PBEsol predicts that rhombohedral ordered Sc0.75In0.25N in R-3m has a unit-cell edge length a of 3.207 angstrom and a cell parameter along the c axis of 31.09 angstrom.